{"formula": "GaInN2", "sg": "No. 31", "xc": "DFT (PBE)", "lattice constant a [Å]": 3.387, "lattice constant b [Å]": 5.945, "lattice constant c [Å]": 5.479}
{"formula": "AlInPSb(11-20) surface", "sg": "No. 160", "case": "4.3 Å thick film", "xc": "DFT (PBE)", "computed band gap [eV]": 1.6}
{"formula": "Tl3GaAl4", "sg": "R-3m", "xc": "DFT (PBE)", "density of states within about 0.4 eV of the Fermi level [states/eV per atom]": 0.470}
{"formula": "MoS4Zr", "sg": "No. 51", "case": "neutral Zr vacancy (V_{Zr}), 24-atom simulation cell", "xc": "GFN1-xTB (tight binding)", "remark": "doubtful: it relaxed to a cell whose proportions differ from the given one's by over 8%", "density of states within about 0.4 eV of the Fermi level [states/eV per atom]": 0.474}
{"formula": "Nb3O8Ta", "sg": "No. 65", "case": "neutral O vacancy (V_{O}) (site 1 of 3), 24-atom simulation cell", "xc": "r2SCAN meta-GGA", "mean outward shift of the defect site's first shell of neighbours [Å]": -0.256, "largest shift of a host atom [Å]": 0.400}
{"formula": "Ge2W", "sg": "No. 139", "case": "neutral B at an interstitial site (B_{i}), supercell size: 27 atoms, chemical potential limit: W-rich", "xc": "PET-OMat-S (machine-learned potential)", "formation energy [eV]": 3.0}
{"formula": "CsRbSiBrI5", "sg": "Imm2", "case": "(010) surface, 11.9 Å film", "xc": "DFT-LDA", "remark": "doubtful: it includes the strain energy of another functional's geometry", "surface energy [J/m²]": 0.2}
{"formula": "zinc-blende ZnS", "sg": "F-43m", "case": "(110) surface, 5.7 Å film", "xc": "HSE06@PBE", "computed band gap [eV]": 3.6, "experimental value": "bulk ZnS (β, F-43m): band gap 3.6 eV (0 K)"}
{"formula": "AsIn2P(11-20) surface", "sg": "No. 160", "case": "8.6 Å thick film", "xc": "PBE+D3(BJ)", "ionization potential [eV]": 5.1}
{"formula": "MoS4Te4W3", "sg": "No. 6", "xc": "r2SCAN+D3(BJ)", "density of states within about 0.4 eV of the Fermi level [states/eV per atom]": 0.272}
{"formula": "CsO3Cl", "sg": "Pmn21", "case": "(100) surface, 6.6 Å film", "xc": "DFT (PBE)", "ionization potential [eV]": 6.3}
{"formula": "E-phase NiSiTi(100) surface", "case": "6.2 Å thick film", "xc": "PET-OMat-S (machine-learned potential)", "surface energy [J/m²]": 2.5}